gaseous GaCl2(NC4H8), name: dichloro(pyrrolidino)gallium | binary-encounter-Bethe (BEB) theory on G0W0 levels//ωB97X-D3(BJ) (remark: not checked against measurements) | σ_ion (total, electron impact, 70 eV) 22.2 Å² | σ_ion (total, electron impact, 100 eV) 21.6 Å² | σ_ion (total, electron impact, 200 eV) 17.3 Å² | σ_ion (total, electron impact, 500 eV) 10.4 Å² | σ_ion (total, electron impact, 1000 eV) 6.37 Å²
gaseous TiF(OH)2, name: fluorodihydroxotitanium | binary-encounter-Bethe (BEB) theory on G0W0 levels//ωB97X-D3(BJ) (remark: not checked against measurements) | σ_ion (total, electron impact, 70 eV) 8.76 Å² | σ_ion (total, electron impact, 100 eV) 9.04 Å² | σ_ion (total, electron impact, 200 eV) 7.89 Å² | σ_ion (total, electron impact, 500 eV) 5.02 Å² | σ_ion (total, electron impact, 1000 eV) 3.14 Å²
gaseous GeClI, name: chloroiodogermylene | binary-encounter-Bethe (BEB) theory on G0W0 levels//ωB97X-D3(BJ) (remark: not checked against measurements) | σ_ion (total, electron impact, 70 eV) 12.7 Å² | σ_ion (total, electron impact, 100 eV) 11.6 Å² | σ_ion (total, electron impact, 200 eV) 8.46 Å² | σ_ion (total, electron impact, 500 eV) 4.63 Å² | σ_ion (total, electron impact, 1000 eV) 2.73 Å²
gaseous Bi(SiH3)3, name: tris(silyl)bismuth | binary-encounter-Bethe (BEB) theory on G0W0 levels//ωB97X-D3(BJ) (remark: not checked against measurements) | σ_ion (total, electron impact, 70 eV) 19.6 Å² | σ_ion (total, electron impact, 100 eV) 17.8 Å² | σ_ion (total, electron impact, 200 eV) 12.7 Å² | σ_ion (total, electron impact, 500 eV) 6.91 Å² | σ_ion (total, electron impact, 1000 eV) 4.05 Å²
gaseous Cu(hfac)(vtms), name: (hexafluoroacetylacetonato)(vinyltrimethylsilane)copper | binary-encounter-Bethe (BEB) theory on G0W0 levels//ωB97X-D3(BJ) (remark: not checked against measurements) | σ_ion (total, electron impact, 70 eV) 36.9 Å² | σ_ion (total, electron impact, 100 eV) 38.1 Å² | σ_ion (total, electron impact, 200 eV) 33.3 Å² | σ_ion (total, electron impact, 500 eV) 21.3 Å² | σ_ion (total, electron impact, 1000 eV) 13.4 Å²
gaseous VBr2, name: vanadium dibromide | binary-encounter-Bethe (BEB) theory on Hartree-Fock orbitals with an ωB97M-V threshold (remark: not checked against measurements) | σ_ion (total, electron impact, 70 eV) 11.3 Å² | σ_ion (total, electron impact, 100 eV) 10.7 Å²
gaseous MoO2F, name: fluorodioxomolybdenum | binary-encounter-Bethe (BEB) theory on G0W0 levels//ωB97X-D3(BJ) (remark: not checked against measurements) | σ_ion (total, electron impact, 70 eV) 8.23 Å² | σ_ion (total, electron impact, 100 eV) 8.53 Å² | σ_ion (total, electron impact, 200 eV) 7.47 Å² | σ_ion (total, electron impact, 500 eV) 4.76 Å² | σ_ion (total, electron impact, 1000 eV) 2.98 Å²
gaseous TiCp(OMe)3, name: (cyclopentadienyl)trimethoxotitanium | binary-encounter-Bethe (BEB) theory on G0W0 levels//ωB97X-D3(BJ) (remark: not checked against measurements) | σ_ion (total, electron impact, 70 eV) 30.6 Å² | σ_ion (total, electron impact, 100 eV) 30.1 Å² | σ_ion (total, electron impact, 200 eV) 24.4 Å² | σ_ion (total, electron impact, 500 eV) 14.6 Å² | σ_ion (total, electron impact, 1000 eV) 8.91 Å²
gaseous YCl2(NMe2), name: dichloro(dimethylamido)yttrium | binary-encounter-Bethe (BEB) theory on G0W0 levels//ωB97X-D3(BJ) (remark: not checked against measurements) | σ_ion (total, electron impact, 70 eV) 20.1 Å² | σ_ion (total, electron impact, 100 eV) 19.3 Å² | σ_ion (total, electron impact, 200 eV) 15.0 Å² | σ_ion (total, electron impact, 500 eV) 8.68 Å² | σ_ion (total, electron impact, 1000 eV) 5.22 Å²
gaseous Hf(OEt)4, name: tetraethoxohafnium | binary-encounter-Bethe (BEB) theory on G0W0 levels//ωB97X-D3(BJ) (remark: not checked against measurements) | σ_ion (total, electron impact, 70 eV) 35.5 Å² | σ_ion (total, electron impact, 100 eV) 35.0 Å² | σ_ion (total, electron impact, 200 eV) 28.3 Å² | σ_ion (total, electron impact, 500 eV) 16.9 Å² | σ_ion (total, electron impact, 1000 eV) 10.3 Å²
gaseous MoCl2(OEt), name: dichloro(ethoxo)molybdenum | binary-encounter-Bethe (BEB) theory on G0W0 levels//ωB97X-D3(BJ) (remark: not checked against measurements) | σ_ion (total, electron impact, 70 eV) 19.6 Å² | σ_ion (total, electron impact, 100 eV) 19.0 Å² | σ_ion (total, electron impact, 200 eV) 15.1 Å² | σ_ion (total, electron impact, 500 eV) 8.86 Å² | σ_ion (total, electron impact, 1000 eV) 5.37 Å²
gaseous BF(OH), name: fluoro(hydroxo)boron | binary-encounter-Bethe (BEB) theory on G0W0 levels//ωB97X-D3(BJ) (remark: not checked against measurements) | σ_ion (total, electron impact, 70 eV) 4.58 Å² | σ_ion (total, electron impact, 100 eV) 4.74 Å² | σ_ion (total, electron impact, 200 eV) 4.14 Å² | σ_ion (total, electron impact, 500 eV) 2.63 Å² | σ_ion (total, electron impact, 1000 eV) 1.65 Å²
gaseous MoO2(NEtMe), name: (ethylmethylamido)dioxomolybdenum | binary-encounter-Bethe (BEB) theory on G0W0 levels//ωB97X-D3(BJ) (remark: not checked against measurements) | σ_ion (total, electron impact, 70 eV) 18.8 Å² | σ_ion (total, electron impact, 100 eV) 18.6 Å² | σ_ion (total, electron impact, 200 eV) 15.2 Å² | σ_ion (total, electron impact, 500 eV) 9.17 Å² | σ_ion (total, electron impact, 1000 eV) 5.62 Å²
gaseous ZnMe(OtBu), name: (tert-butoxo)(methyl)zinc | binary-encounter-Bethe (BEB) theory on G0W0 levels//ωB97X-D3(BJ) (remark: not checked against measurements) | σ_ion (total, electron impact, 70 eV) 19.3 Å² | σ_ion (total, electron impact, 100 eV) 19.1 Å² | σ_ion (total, electron impact, 200 eV) 15.9 Å² | σ_ion (total, electron impact, 500 eV) 9.81 Å² | σ_ion (total, electron impact, 1000 eV) 6.12 Å²
gaseous Ir(SiH3), name: (silyl)iridium | binary-encounter-Bethe (BEB) theory on G0W0 levels//ωB97X-D3(BJ) (remark: not checked against measurements) | σ_ion (total, electron impact, 70 eV) 12.9 Å² | σ_ion (total, electron impact, 100 eV) 12.1 Å² | σ_ion (total, electron impact, 200 eV) 9.22 Å² | σ_ion (total, electron impact, 500 eV) 5.28 Å² | σ_ion (total, electron impact, 1000 eV) 3.17 Å²
gaseous LaCl3(PMe3), name: trichloro(trimethylphosphine)lanthanum | binary-encounter-Bethe (BEB) theory on Hartree-Fock orbitals with an ωB97M-V threshold (remark: not checked against measurements) | σ_ion (total, electron impact, 70 eV) 26.2 Å² | σ_ion (total, electron impact, 100 eV) 25.1 Å² | σ_ion (total, electron impact, 200 eV) 19.4 Å² | σ_ion (total, electron impact, 500 eV) 11.1 Å² | σ_ion (total, electron impact, 1000 eV) 6.68 Å²
gaseous Hf(NMe2)3(SMe), name: tris(dimethylamido)(methanethiolato)hafnium | binary-encounter-Bethe (BEB) theory on G0W0 levels//ωB97X-D3(BJ) (remark: not checked against measurements) | σ_ion (total, electron impact, 70 eV) 39.0 Å² | σ_ion (total, electron impact, 100 eV) 37.5 Å² | σ_ion (total, electron impact, 200 eV) 29.3 Å² | σ_ion (total, electron impact, 500 eV) 17.0 Å² | σ_ion (total, electron impact, 1000 eV) 10.2 Å²
gaseous SiPhF3, name: trifluoro(phenyl)silane | binary-encounter-Bethe (BEB) theory on G0W0 levels//ωB97X-D3(BJ) (remark: not checked against measurements) | σ_ion (total, electron impact, 70 eV) 18.2 Å² | σ_ion (total, electron impact, 100 eV) 18.3 Å² | σ_ion (total, electron impact, 200 eV) 15.3 Å² | σ_ion (total, electron impact, 500 eV) 9.35 Å² | σ_ion (total, electron impact, 1000 eV) 5.77 Å²
gaseous SiF2(NH3), name: amminedifluorosilicon | binary-encounter-Bethe (BEB) theory on G0W0 levels//ωB97X-D3(BJ) (remark: not checked against measurements) | σ_ion (total, electron impact, 70 eV) 8.41 Å² | σ_ion (total, electron impact, 100 eV) 8.50 Å² | σ_ion (total, electron impact, 200 eV) 7.18 Å² | σ_ion (total, electron impact, 500 eV) 4.45 Å² | σ_ion (total, electron impact, 1000 eV) 2.76 Å²
gaseous SiMe(SiH3), name: methyl(silyl)silicon | binary-encounter-Bethe (BEB) theory on G0W0 levels//ωB97X-D3(BJ) (remark: not checked against measurements) | σ_ion (total, electron impact, 70 eV) 12.2 Å² | σ_ion (total, electron impact, 100 eV) 11.2 Å² | σ_ion (total, electron impact, 200 eV) 8.20 Å² | σ_ion (total, electron impact, 500 eV) 4.52 Å² | σ_ion (total, electron impact, 1000 eV) 2.67 Å²
gaseous Ir(thd)(CO)2, name: dicarbonyl(2,2,6,6-tetramethyl-3,5-heptanedionato)iridium | binary-encounter-Bethe (BEB) theory on G0W0 levels//ωB97X-D3(BJ) (remark: not checked against measurements) | σ_ion (total, electron impact, 70 eV) 45.2 Å² | σ_ion (total, electron impact, 100 eV) 44.6 Å² | σ_ion (total, electron impact, 200 eV) 36.0 Å² | σ_ion (total, electron impact, 500 eV) 21.5 Å² | σ_ion (total, electron impact, 1000 eV) 13.1 Å²
gaseous ScPhCl2, name: dichloro(phenyl)scandium | binary-encounter-Bethe (BEB) theory on Hartree-Fock orbitals with an ωB97M-V threshold (remark: not checked against measurements) | σ_ion (total, electron impact, 70 eV) 21.2 Å² | σ_ion (total, electron impact, 100 eV) 20.6 Å² | σ_ion (total, electron impact, 200 eV) 16.2 Å² | σ_ion (total, electron impact, 500 eV) 9.48 Å² | σ_ion (total, electron impact, 1000 eV) 5.74 Å²
gaseous InMe2(SiCl3), name: dimethyl(trichlorosilyl)indium | binary-encounter-Bethe (BEB) theory on G0W0 levels//ωB97X-D3(BJ) (remark: not checked against measurements) | σ_ion (total, electron impact, 70 eV) 24.3 Å² | σ_ion (total, electron impact, 100 eV) 23.2 Å² | σ_ion (total, electron impact, 200 eV) 18.1 Å² | σ_ion (total, electron impact, 500 eV) 10.5 Å² | σ_ion (total, electron impact, 1000 eV) 6.38 Å²
gaseous Pd(OH)2, name: dihydroxopalladium | binary-encounter-Bethe (BEB) theory on G0W0 levels//ωB97X-D3(BJ) (remark: not checked against measurements) | σ_ion (total, electron impact, 70 eV) 10.2 Å² | σ_ion (total, electron impact, 100 eV) 10.3 Å² | σ_ion (total, electron impact, 200 eV) 8.77 Å² | σ_ion (total, electron impact, 500 eV) 5.49 Å² | σ_ion (total, electron impact, 1000 eV) 3.41 Å²